{"formula": "Si(100)-(2×1) with every dimer capped by one OH and one H, the OH groups aligned on one side of the row", "case": "Cl atom (bonded to In; one of 3 alike) of intact adsorbed InCl3, 0.85 nm⁻² coverage", "xc": "r2SCAN+rVV10", "remark": "the surface is metastable, as it has a lower form", "bond length Cl-In [Å]": 2.32, "height above the adsorbate-free surface's top heavy atom [Å]": 3.2}